formula & space group & functional & remark & volume [Å³/atom] \\
\hline
CdSnS2 & #186 & PBEsol & - & 25 \\
ordered Si2Se0.75S0.25 & #8 & rev-vdW-DF2 & doubtful: it relaxed to a cell whose proportions differ from the given one's by over 8% & 22 \\
ScTaO4 & #4 & MACE-MPA-0 (machine-learned potential) & - & 11 \\
Cs2RbCr3Se6 & #8 & PBEsol & - & 25 \\
MnFe4 & P-1 & PBEsol & - & 11 \\
V4Co5RhPt2 & #8 & MACE-MPA-0 (machine-learned potential) & - & 13 \\
Nb4CoAg2 & #65 & HSE06 & - & 16 \\
CaMgBi & I4/mmm & PET-OMat-S (machine-learned potential) & - & 29 \\
Pb2SnSTeSe & #8 & PBEsol & - & 28 \\
Fe5Si & #65 & PET-OMat-S (machine-learned potential) & - & 11 \\
ordered Sc2Te0.5Se0.5 & #63 & PBEsol & - & 20 \\
Mg2Y3In & #164 & PET-MAD-S 1.6 (machine-learned potential) & - & 27 \\
Zr6VSb2 & #189 & HSE06 & - & 22 \\
Pb6Te3SeBr4 & #1 & PET-MAD-S 1.6 (machine-learned potential) & - & 38 \\
Cr12Sn3Si & Fm-3 & HISS & - & 12 \\
Ba2Fe3CuGa10 & #8 & PET-OMat-S (machine-learned potential) & - & 19 \\
Ba3SrCu2Si4O14 & #8 & PBEsol & - & 15 \\
Hf3FeRh2 & #123 & PBEsol & - & 16 \\
NdScO4 & #8 & PBEsol & - & 12 \\
Ca3Au3PSb2 & #189 & PBEsol & - & 22 \\
LaNi2Pt2Ga6 & Amm2 & r²SCAN & - & 16 \\
Zr2ScIr6Co3 & C2/m & r²SCAN & - & 15 \\
CaCuO2 & #65 & PBEsol & - & 12 \\
MgGeSb2 & #156 & WC & - & 32 \\
Y3NpSb4 & #221 & HSE06 & - & 30 \\
Sc8As3PSb4 & #139 & r2SCAN+SOC & - & 23 \\
Cd2Hg2S3Se & #6 & SevenNet-l3i5 (machine-learned potential) & - & 28 \\
Ca4Ir4Ga2SiGe & #107 & r2SCAN+SOC & - & 20 \\
Fe3Co2Pd & #123 & r2SCAN+rVV10 & - & 12 \\
Rb2Na2Cd2TeSe3 & #6 & vdW-DF-cx & - & 31 \\
SrIr4In6 & #121 & PBEsol & - & 22 \\
Mn8Co4Si3Ge & #215 & PET-OMat-S (machine-learned potential) & - & 11 \\